Simulation summary

Task: estimate the r2SCAN result for AlGaIrCa [No. 160].
Answer: E_f -0.7 eV/atom

Task: estimate the B3LYP result for YSeF (yttrium selenide fluoride) [No. 129].
Answer: calculated VBM–CBM gap 2.6 eV

Task: estimate the HSE06+D3 result for 1T-platinum(IV) sulfide [No. 164] (+3% biaxial strain in the (10-10) plane).
Answer: softest optical mode frequency at q = 0 (negative if unstable) 313.9 cm-1

Q: What does r2SCAN give for HfTe [No. 187] (at 8 GPa)?
A: The V/N is 22 Å³ per atom.

Task: estimate the PET-MAD-S 1.6 (machine-learned potential) result for AgMgTi4Zr6 [No. 139] (remark: doubtful: it relaxed to a cell whose proportions differ from the given one's by over 8%).
Answer: bulk modulus 77 GPa

Q: What does HSE03 give for LaAg [No. 221]?
A: The D(E) averaged from about 0.2 eV below to about 0.2 eV above E_F is 0.767 states/eV per atom and the average v_F is 5.835 10⁵ m/s.

Experimentally, TaC (face-centred cubic, Fm-3m) has a density of 14.3 g/cm³.
Q: What does r2SCAN give for WC-type TaC [P-6m2]?
A: The crystallographic density D_x is 13.93 g/cm³, the mean distance to the closest neighbouring atom is 2.267 Å, the unit cell dimension a is 3.046 Å, the cell parameter along the c axis is 2.862 Å and the Ta-site bond length averaged over the 6 nearest neighbours is 2.267 Å.

Task: estimate the LDA result for Ag2RbCsTe2 [No. 164] (remark: doubtful: it includes the strain energy of another functional's geometry).
Answer: E_f -0.6 eV/atom

Q: What does r2SCAN give for Ga4In3SbAs6 [No. 8]?
A: The softest optical mode frequency at q = 0 (negative if unstable) is 38.47 cm-1.

Task: estimate the LDA result for CdAlPSe [R3m].
Answer: harmonic mean of the directional hole effective masses 0.277 m₀

Q: What does PBEsol give for CdBeO2 [No. 26] (remark: without LO-TO splitting)?
A: The highest-frequency Γ mode without LO–TO splitting is 786 cm-1.

Task: estimate the r2SCAN+SOC result for Bi2Sb2STe5 [No. 160] (remark: doubtful: it includes the strain energy of another functional's geometry).
Answer: E_f -0.1 eV/atom

Task: estimate the r2SCAN result for Tl6Si5 [R-3c].
Answer: crystallographic density D_x 7.998 g/cm³, mean distance to the closest neighbouring atom 2.646 Å, unit cell dimension a 12.60 Å, cell parameter along the c axis 12.39 Å and Tl-site bond length averaged over the 5 nearest neighbours 2.885 Å

Q: What does v2-sregTM give for InCa3O [No. 221]?
A: The D(E) averaged from about 0.2 eV below to about 0.2 eV above E_F is 0.671 states/eV per atom.

Task: estimate the HSE06 result for Cu2TlCsBr3Cl [No. 1] (remark: doubtful: it relaxed to a cell whose proportions differ from the given one's by over 8%).
Answer: largest normal-mode wavenumber at the simulation cell's Brillouin-zone center 361.4 cm-1 and mixing energy relative to CsTlCu2Cl4 and CsTlCu2Br4 in the I222 structure -0.994 meV atom⁻¹

Task: estimate the EAM (force field) result for L12 AgCu3.
Answer: bulk modulus 107 GPa

Task: estimate the r2SCAN result for AlHg2CuTeS3 [No. 1].
Answer: electron effective mass 0.10 m₀

Q: What does r2SCAN give for Sn2Zn2LaBa [No. 164] (on the lattice of BaSrZn2Sn2) (remark: doubtful)?
A: The c-axis Drude plasma frequency is 0.371 eV and the ρλ along the c-axis is 818.6 10⁻¹⁶ Ω m².

Task: estimate the r2SCAN+D3(BJ) result for CuC2NH2Br [No. 2] (remark: without LO-TO splitting).
Answer: highest-frequency Γ mode without LO–TO splitting 3191 cm-1

Q: What does PBEsol give for AgCu3Cl4 [No. 121]?
A: The electron effective mass is 0.18 m₀.

Q: What does r2SCAN give for KICl2 (potassium dichloroiodate(I)) [No. 166] (on the lattice of RbICl2) (remark: without LO-TO splitting)?
A: The highest-frequency Γ mode without LO–TO splitting is 259 cm-1.

Task: estimate the PET-OMat-S (machine-learned potential) result for Al4PAs3 [P-4m2].
Answer: V/N 23 Å³ per atom

Q: What does rev-vdW-DF2 give for AlPd2Pt [No. 123]?
A: The bulk modulus is 194 GPa.

Q: What does HSE06 give for AlVO4 (aluminum orthovanadate) [No. 227]?
A: The V/N is 11 Å³ per atom.

Q: What does PET-OMAD-S+D3(BJ) (machine-learned potential) give for Sn2SiS2Se4 [No. 156]?
A: The E_f is -0.4 eV/atom.

Q: What does PBEsol give for Ta6VCr2Co3 [Immm]?
A: The mixing energy relative to Ta2CrCo and Ta2VCo in the Fm-3m structure is -0.238 meV atom⁻¹, the Hill-averaged Poisson ratio is 0.328, the isotropic aggregate V_P is 5.060 km s⁻¹, the polycrystalline transverse sound velocity is 2.561 km s⁻¹ and the elastic Debye temperature θ_D is 352.9 K.

Task: estimate the PBEsol result for Hg4SnSe2Te3 [No. 160].
Answer: V/N 26 Å³ per atom

Task: estimate the HISS result for Ru3Zn [P-6m2] (+2% biaxial strain in the (10-10) plane).
Answer: D(E) averaged from about 0.2 eV below to about 0.2 eV above E_F 0.390 states/eV per atom, average v_F 7.159 10⁵ m/s, strain-induced change in total energy 18.61 meV atom⁻¹ and mean in-plane stress (negative in compression) 10.65 GPa

Task: estimate the optPBE-vdW result for Sc2C [P-3m1].
Answer: softest optical mode frequency at q = 0 (negative if unstable) 198.7 cm-1

Q: What does PET-OMat-S (machine-learned potential) give for GaIn3NAs3 [No. 156]?
A: The softest optical mode frequency at q = 0 (negative if unstable) is 33.88 cm-1.

Q: What does PBEsol give for InCuSb [No. 11]?
A: The crystallographic density D_x is 7.751 g/cm³, the mean distance to the closest neighbouring atom is 2.665 Å, the unit cell dimension a is 5.006 Å, the b-axis length is 4.029 Å, the cell parameter along the c axis is 6.378 Å and the lattice parameter β (conventional cell) is 91.46 °.

Task: estimate the LDA result for rock-salt MgSe [Fm-3m].
Answer: ε_s 17